gas-phase reaction SiH3(NMe2) → SiH2 + HNMe2 by ωB97M-V//PBE0-D3(BJ) (remark: not checked against measurements) -> heat of reaction at 298 K (ΔH, negative if exothermic) 269.1 kJ/mol, Gibbs free energy of reaction at 298 K and 1 bar 224 kJ/mol, Gibbs free energy of reaction at 500 K and 1 bar 193 kJ/mol, Gibbs free energy of reaction at 700 K and 1 bar 163 kJ/mol
gas-phase reaction ScEt3 → ScHEt2 + C2H4 by r2SCAN-D4//PBE0-D3(BJ) (remark: not checked against measurements) -> heat of reaction at 298 K (ΔH, negative if exothermic) 129.0 kJ/mol
gas-phase reaction CH3Br → CH3 + Br by ωB97M-V//PBE0-D3(BJ) -> ΔH_rxn at 298 K 285.3 kJ/mol
gas-phase reaction AlMe2(OtBu) → AlMe2(OH) + Me2C=CH2 by CCSD(T)//PBE0-D3(BJ) (remark: not checked against measurements) -> heat of reaction at 298 K (ΔH, negative if exothermic) 55.5 kJ/mol
gas-phase reaction PH2(vinyl) → PH + C2H4 by ωB97M-V//PBE0-D3(BJ) (remark: not checked against measurements) -> heat of reaction at 298 K (ΔH, negative if exothermic) 207.0 kJ/mol, Gibbs free energy of reaction at 298 K and 1 bar 167 kJ/mol, Gibbs free energy of reaction at 500 K and 1 bar 140 kJ/mol, Gibbs free energy of reaction at 700 K and 1 bar 113 kJ/mol
gas-phase reaction Te(NEt2)2 + H2O → Te(NEt2)(OH) + HNEt2 by CCSD(T)//PBE0-D3(BJ) (remark: not checked against measurements) -> heat of reaction at 298 K (ΔH, negative if exothermic) 8.0 kJ/mol
gas-phase ligand exchange SiH3N(CH3)2 + Al(CH3)3 → SiH3CH3 + Al(N(CH3)2)(CH3)2 by CCSD(T)//ωB97X-D3(BJ) (remark: not checked against measurements) -> heat of reaction ΔH at 298 K -51.0 kJ/mol
gas-phase reaction HfF4 + HCl → HfClF3 + HF by CCSD(T)//ωB97X-D3(BJ) (remark: the same calculation in ωB97M-V missed its lab check on transition metals' reaction enthalpies) -> heat of reaction ΔH at 298 K 21.3 kJ/mol
gas-phase reaction Al(iBu)3 + HF → Al(iBu)2F + isobutane by r2SCAN-D4//PBE0-D3(BJ) -> heat of reaction at 298 K (ΔH, negative if exothermic) -202.1 kJ/mol
the gas-phase reaction MoOF4 + Si(OH)(CH3)(OSiH3)2 → Mo(OSi(CH3)(OSiH3)2)(OH)F4, second reactant: a molecular model of a silanol beside a methyl; surface modeled: a low-k organosilicate by r2SCAN-D4//ωB97X-D3(BJ) (remark: not checked against measurements) -> heat of reaction ΔH at 298 K -14.5 kJ/mol
gas-phase reaction Al(N(CH3)2)2(CH3O) → AlH(N(CH3)2)(CH3O) + CH3NCH2 by ωB97M-V//PBE0-D3(BJ) (remark: not checked against measurements) -> ΔH_rxn at 298 K 162.4 kJ/mol
gas-phase reaction Zr(OMe)4 + HF → ZrF(OMe)3 + MeOH by r2SCAN-D4//PBE0-D3(BJ) (remark: not checked against measurements) -> heat of reaction at 298 K (ΔH, negative if exothermic) -51.6 kJ/mol
gas-phase reaction Ta(NEt2)5 → Ta(NHEt)(NEt2)4 + C2H4 by r2SCAN-D4//PBE0-D3(BJ) (remark: not checked against measurements) -> heat of reaction at 298 K (ΔH, negative if exothermic) 65.8 kJ/mol
gas-phase reaction CuCl + CH3 → Cu + CH3Cl by CCSD(T)//ωB97X-D3(BJ) (remark: the same calculation in ωB97M-V missed its lab check on transition metals' reaction enthalpies) -> heat of reaction ΔH at 298 K 22.1 kJ/mol
the gas-phase reaction Sc(OiPr)3 → ScH(OiPr)2 + Me2CO by ωB97M-V//PBE0-D3(BJ) (remark: not checked against measurements) -> heat of reaction at 298 K (ΔH, negative if exothermic) 222.8 kJ/mol, Gibbs free energy of reaction at 298 K and 1 bar 171 kJ/mol, Gibbs free energy of reaction at 500 K and 1 bar 134 kJ/mol, Gibbs free energy of reaction at 700 K and 1 bar 96 kJ/mol
gas-phase reaction CH3CH(CH3)CH2CH(CH3)CH3 → CH3CH(CH3)CH2CHCH3 + CH3 by ωB97M(2)//PBE0-D3(BJ) (remark: not checked against measurements) -> ΔH_rxn at 298 K 372.1 kJ/mol
the gas-phase silylation SnCl2 + SiH4 → Sn(SiH3)Cl + HCl by CCSD(T)//ωB97X-D3(BJ) (remark: not checked against measurements) -> heat of reaction ΔH at 298 K 132.9 kJ/mol
gas-phase reaction Si(NMe2)(OMe)3 → SiH(OMe)3 + MeN=CH2 by ωB97M-V//PBE0-D3(BJ) (remark: not checked against measurements) -> heat of reaction at 298 K (ΔH, negative if exothermic) 170.0 kJ/mol, Gibbs free energy of reaction at 298 K and 1 bar 117 kJ/mol, Gibbs free energy of reaction at 500 K and 1 bar 80 kJ/mol, Gibbs free energy of reaction at 700 K and 1 bar 44 kJ/mol
gas-phase reaction TiI4 + HCOOH → Ti(HCOO)I3 + HI by ωB97M-V//ωB97X-D3(BJ) (remark: this method missed its lab check on transition metals' reaction enthalpies) -> heat of reaction ΔH at 298 K 9.1 kJ/mol, Gibbs free energy change for the reaction at 100 °C and 1 bar 8.9 kJ/mol, Gibbs free energy change for the reaction at 200 °C and 1 bar 8.6 kJ/mol, Gibbs free energy change for the reaction at 300 °C and 1 bar 8.0 kJ/mol, Gibbs free energy change for the reaction at 400 °C and 1 bar 7.3 kJ/mol
gas-phase reaction cyclo[CH2CHCHCH2CHCHCHCH] → cyclo[CHCHCHCHCHCHCHCH] + H2 by ωB97M-V//PBE0-D3(BJ) (remark: not checked against measurements) -> ΔH_rxn at 298 K 100.3 kJ/mol
gas-phase reaction As(NHtBu)3 → As(NH2)(NHtBu)2 + Me2C=CH2 by r2SCAN-D4//PBE0-D3(BJ) (remark: not checked against measurements) -> heat of reaction at 298 K (ΔH, negative if exothermic) 66.8 kJ/mol
gas-phase reaction CH3CH2C(O)CHCHCCH → CHCCHCHCO + C2H5 by PBE0-D3(BJ) -> ΔH_rxn at 298 K 298.3 kJ/mol, molar reaction entropy at 298 K, 1 bar 202 J/(mol K)
the gas-phase oxidative addition Ir(EtCp) + NH3 → IrH(EtCp)(NH2) by CCSD(T)//ωB97X-D3(BJ) (remark: the same calculation in ωB97M-V missed its lab check on transition metals' reaction enthalpies; strong spin-orbit coupling is left out) -> heat of reaction ΔH at 298 K -316.8 kJ/mol
gas-phase reaction Hf(NEt2)4 + NH3 → Hf(NH2)(NEt2)3 + HNEt2 by r2SCAN-D4//PBE0-D3(BJ) (remark: not checked against measurements) -> heat of reaction at 298 K (ΔH, negative if exothermic) -0.2 kJ/mol